First-principles data

BaAu2SnS4 [I222]; r2SCAN+rVV10; hole eff. mass (b direction) 0.34 m0; hole effective mass along [001] 0.55 m0; a-axis hole mass m<sub>h</sub>,a 1.7 m0
Sr<sub>2</sub>Pd<sub>3</sub>InAs<sub>4</sub> [P-4m2]; DFT (r2SCAN); average Bader volume per Sr atom 18.8 Å³; average Bader volume per Pd atom 20.8 Å³; average Bader volume per In atom 20.5 Å³; average Bader volume per As atom 22.8 Å³
C<sub>6</sub>H<sub>10</sub>MnN<sub>8</sub>O [P-1]; r2SCAN+rVV10; hydrostatic pressure coefficient of the energy gap -16.0 meV/GPa; calculated volume deformation potential of the band gap a<sub>V</sub> 0.29 eV; calculated rate of change of the minimum vertical gap with the natural logarithm of volume 1.02 eV; normalized volume derivative of the magnetic moment, (V/M)(dM/dV) -0.01; inverse volume compressibility 18.4 GPa
Y<sub>3</sub>AuZn [Cmcm]; DFT (r2SCAN) (remark: metallic, and in good metals electrons carry most of the heat); ratio of bulk modulus to shear modulus 2.11; speed of longitudinal sound waves 3.91 km/s; v<sub>t</sub> 2.11 km/s; v<sub>m</sub> 2.35 km/s; characteristic Debye temperature Θ 240 K; minimal lattice thermal conductivity (k<sub>min</sub>) 0.53 W/(m K)